Simulation summary

crystal & case & method & remark & log10 of the uptake rate on W(110) over that on SiO2 (150 °C) \\
\hline
clean W(110) compared with amorphous SiO2 with an OH density of 4.1 nm⁻² & initial uptake of HfCl4 after the inhibitor 2,2,6,6-tetramethyl-3,5-heptanedione (enol) (100 Pa; a full layer wherever it stays), P_prec = 10 Pa & transition-state theory on optB88-vdW//r2SCAN+rVV10 (no better than guessing on published processes) & r2SCAN+rVV10 missed its lab check on sticking probabilities; first steps on ideal surfaces, not a film's selectivity; one patch of a glass that a learned potential made; the slab has a lower form; this approach missed its lab check on selectivity; uptake on SiO2 is rough; uptake on W(110) is rough & -8.0 \\